Calculated properties

Crystal	Space group	System	Method	Remark	Result	measured
orthorhombic ordered Si₀.₅Ge₀.₅	Amm2	ε_biax = +2.4% in the (100) plane	DFT-PBE	-	half-trace of the in-plane stress tensor (compression negative) 3.877 GPa	-
LiI	P63mc	-	MACE-MPA-0+D3(BJ) (machine-learned potential)	-	lowest optical phonon frequency at Γ (imaginary shown as negative) 28.16 cm⁻¹	-
trigonal InGaAlN₃	P3m1	+3.6% [0001] uniaxial strain	PET-MAD-S 1.6 (machine-learned potential)	-	atomic volume 12.6 Å^3/atom	-
orthorhombic Be₂ZnBr₆	C222	-	HSE06@PBE	-	calculated lowest direct bandgap 4.867 eV	-
tetragonal SrPdZnGe₂	I4̄m2	-	DFT-PBE	-	enthalpy of formation -0.55 eV per atom	-
Hf3SnO8	P-4m2	-	DFT-r2SCAN	doubtful	hole effective mass mh* harmonically averaged over directions 1.796 m_e	-
orthorhombic ordered Sb₂S₁.₅Te₁.₅	Immm	-	rSCAN	-	DOS near EF (about ±0.2 eV) 0.568 states/eV per atom	-
AlNbO4	P-4m2	at 10 GPa	PET-OMAD-S (machine-learned potential)	-	atomic volume 9.3 Å^3/atom	-
tetragonal Cr₂Ga	I4/mmm	constrained to the Cr₂Al lattice	DFT (LDA)	-	DOS near EF (about ±0.2 eV) 0.867 states/eV per atom; avg. Fermi velocity vF 2.723 10⁵ m/s	-
hcp Re	-	-	DFT-PBE	-	cell parameter a 2.774 Å; lattice constant c 4.481 Å; crystal density 20.71 g/cc; average nearest-neighbour interatomic distance 2.754 Å; shortest Re–X distance (X in the first shell) 2.754 Å; maximum first-shell bond length around rhenium 2.774 Å	a = 2.761, c = 4.458 Å (hcp, 293 K), density = 21.02 g/cm³ (at STP)
tetragonal MnCoPt₃Ni₃	P4̄m2	-	DFT-r2SCAN	-	DOS near EF (about ±0.2 eV) 0.598 states/eV per atom; spin polarization near the Fermi level -52.11 %; maximum local spin moment 3.889 μ_B	-
HfZrO4	R-3m	-	vdW-DF-cx	-	calculated energy gap 3.49 eV	-